TaLaSr$_2$O$_6$ in R$\bar{3}$ was studied in r²SCAN, where its highest Gamma-point phonon wavenumber of the calculated cell equals 777.4 cm-1.
PbHgS$_2$ in P$\bar{4}$m2 was studied in r²SCAN, where its highest Gamma-point phonon wavenumber of the calculated cell equals 261.4 cm-1.
AgBaSO in Pmmm was studied in MACE-MPA-0 (machine-learned potential), where its highest Gamma-point phonon wavenumber of the calculated cell equals 372.0 cm-1.
Within r²SCAN, In2AlGaP3As in Cm is found to have a highest Gamma-point phonon wavenumber of the calculated cell of 397.7 cm-1 and an energy relative to the composition-weighted average of In$_2$Ga$_2$P$_3$As and In$_2$Al$_2$P$_3$As in their Cmm2 forms of 1.028 meV atom⁻¹.